Simulation summary

| crystal | space group | case | theory | result |
|---|---|---|---|---|
| CeLi2Zn3 | P6/mmm | - | MACE-MPA-0 (machine-learned potential) | elastic constant C44 31.58 GPa; Poisson's ratio (Hill average) 0.269; longitudinal speed of sound in a polycrystal 4.074 km/s; transverse speed of sound in a polycrystal 2.290 km/s; elastic Debye temperature 289.4 K |
| Ti8C2N3 | C2/m | +1.5% biaxial strain in the (001) plane, other dimensions held | PET-OMat-S (machine-learned potential) | energy relative to the unstrained cell 7.034 meV/atom; mean in-plane stress, positive in tension 5.999 GPa |
| GeI3F | Pnma | at 4.5 GPa | r²SCAN+D3(BJ) | theoretical smallest direct gap 2.046 eV |
| Sr3Sc3Ge2NbO14 | P321, trigonal | - | MACE-MPA-0 (machine-learned potential) | shear modulus (Hill average) 16.77 GPa; Young's modulus (Hill average) 47.40 GPa; elastic constant C11 112.2 GPa; elastic constant C12 96.24 GPa; elastic constant C13 54.13 GPa; elastic constant C33 189.0 GPa |